Computed values

## the aqueous cleavage of the Si-O bond of Si(OH)3-OPO(OH)2 (a cluster model of phosphosilicate glass) by HF with H3O⁺, 3 further explicit waters, etchant at 1 mol/L, its parts already together, associative path
ωB97M-V/SMD//B3LYP-D4 results
remark: this method missed its lab check
electronic energy of the product complex relative to the separated reactants: -102.0 kJ/mol

## monoclinic HfO₂, H–C complex (Hᵢ–C_O), O site, CN = 3 (Hf), d_avg = 2.08 Å, M = 0 μB (q = +3), 1 μB (q = +2), metastable at q = +2
DFT (r2SCAN) results
remark: it has rearranged away from the named sites; one charge is never the lowest (negative U)
mass-weighted displacement ΔQ between the charge states (+3/+2): 3.30 amu^½ Å
largest displacement of an atom between the charge states (+3/+2): 0.27 Å

## AlN(0001) with 3/4 ML NH₂ and 1/4 ML NH₃ on the top-layer Al atoms, reaction N-H* + Ru(acac)3 → N-Ru(acac)2* + Hacac (Ru(acac)3 = tris(acetylacetonato)ruthenium), simulation cell cross-section 1.00 nm²
r2SCAN+rVV10 results
remark: crowded by its periodic images; the polar slab has an unscreened field
zero-point correction to the transition-state energy (relative to the separated reactants): 0.00 eV

## orthorhombic TiSi₂ (Fddd), interstitial Si, a < b < c
r2SCAN + transition-state theory with r2SCAN vibrations results
remark: this method missed its lab check on diffusion in compounds
log10 of the defect's own diffusion coefficient in cm²/s at 300 °C (along c): -5.9

## SiMe3F adsorbed on bare anatase TiO2(101), coverage 0.86 per nm², reacted: split into SiC3H9 (on O) and F (on Ti), 1 Si-F bond opened
RPBE-D3//r2SCAN+rVV10 results
remark: not checked against measurements; other products may be lower
reactive adsorption energy from the gas (negative if exothermic): -1.03 eV

## gaseous GeO, name: germanium monoxide
binary-encounter-Bethe (BEB) theory on Hartree-Fock orbitals with an ωB97M-V threshold results
remark: not checked against measurements
total electron-impact ionization cross section at 12 eV: 0.0920 Å²
total electron-impact ionization cross section at 15 eV: 0.788 Å²
total electron-impact ionization cross section at 20 eV: 1.89 Å²
total electron-impact ionization cross section at 30 eV: 3.36 Å²
total electron-impact ionization cross section at 50 eV: 4.49 Å²
total electron-impact ionization cross section at 70 eV: 4.73 Å²

## rock salt Al0.67Sc0.33N with Lu on 2.08% of the cation sites, stress-free, one quasi-random Al31Sc16LuN48 cell
r2SCAN+rVV10 results
remark: the same calculation in HSE06 missed its lab check
computed band gap (counting any defect levels): 1.5 eV

## orthorhombic HfO₂ (Pbcn, nonpolar) doped with 3.12 cation% Y and 1.56 anion% F, zero external stress, random alloy modelled by one Hf₃₁YO₆₃F SQS
r2SCAN+rVV10 results
mean Bader charge of Y: 2.28 e
mean Bader charge of Hf: 2.74 e
mean Bader charge of O: -1.37 e
mean Bader charge of F: -0.82 e

## otherwise clean GaN(101̄0) surface, reaction C2H5* → H* + C2H4(g) (β-hydride elimination; the group's β H atom goes to a surface Ga atom that is two bonds from its site) at two bonded surface atoms (Ga-C2H5 and N-H), periodic surface cell, 1.32 nm²
r2SCAN+rVV10 results
remark: not checked against measurements
activation barrier: 1.49 eV
reverse barrier (from the adsorbed products): 0.16 eV
overall barrier (largest rise from any state to a later one, desorption included): 2.28 eV

## amorphous indium-zinc oxide (1:5 In:Zn), O atom (bonded to 1 In and 3 Zn; 3.20 Å from the defect) at an O vacancy (charge 0; the missing O was bonded to 3 In; nearest metals In at 1.8 Å, In at 1.9 Å, In at 2.3 Å, Zn at 3.1 Å and Zn at 3.2 Å)
DFT (r2SCAN) results
remark: such values missed their lab check; a learned potential made the glass
quadrupole coupling C_Q of ¹⁷O: 1.92 MHz
field-gradient asymmetry η: 0.41

## a-Si₃N₄ with an areal density of 4.3 per nm² for NH₂ and 4.3 per nm² for NH, MoCl5 adsorbed on a full inhibitor layer of benzenethiol (bound by PhSH + NH2* → C6H5S* + NH3; 3.4 per nm²), simulation cell cross-section 1.16 nm²
transition-state theory on HSE06-D3(BJ)//r2SCAN+rVV10 results
remark: not checked against measurements; one patch of a glass that a learned potential made; the slab has a lower form; with estimated vibrations
log10 of the rate constant of molecular desorption in s⁻¹ (250 °C): 11.8
log10 of the rate constant of molecular desorption in s⁻¹ (400 °C): 12.9

## free-standing monolayer MoSSe (Janus 2H)
hybrid DFT (HSE06) results
computed band gap: 2.10 eV